| Formula | Symmetry | Functional | Remark | Magnetic moment per atom [Bohr magnetons per atom] |
|---|---|---|---|---|
| hexagonal Sc3Pt2In3 | P-62m, #189 | r2SCAN | - | 0.00 |
| orthorhombic Cu2AgP2 | Cmcm, #63 | r²SCAN+rVV10 | - | 0.00 |
| tetragonal Ba2NbMoO6 | I41/amd, #141 | r2SCAN | - | 0.00 |
| monoclinic PtGaAlO5 | P2/c, #13 | r2SCAN | - | 0.00 |
| rhombohedral Sc3TiMnP5 | R3m, #160 | r²SCAN+rVV10 | the magnetic order is undecided | 0.34 |
| orthorhombic Hf2N2Se | Immm, #71 | HSE06 | - | 0.00 |
| orthorhombic MgRu2O5 | Pmn21, #31 | r2SCAN | - | 0.00 |
| triclinic SrFeSi2O6 | P-1, #2 | r²SCAN+U | - | 0.00 |
| orthorhombic SrCoO2F | Imma, #74 | r²SCAN+U | - | 0.00 |
| Cr2TeO6 | P-31m | r²SCAN+rVV10 | - | 0.00 |
| ZrGaSi2 | Cmmm | r2SCAN | - | 0.00 |
| byströmite (MgSb2O6) | - | r2SCAN | - | 0.00 |
| rutile-type ZrO2 | P42/mnm, #136 | r²SCAN+rVV10 | - | 0.00 |
| monoclinic LiMgGaAlPbBi | P21/m, #11 | r2SCAN | - | 0.00 |
| orthorhombic CPN3 | Cmcm, #63 | r²SCAN+rVV10 | - | 0.00 |
| monoclinic CoGaSe3 | C2/m, #12 | r²SCAN+rVV10 | - | 0.00 |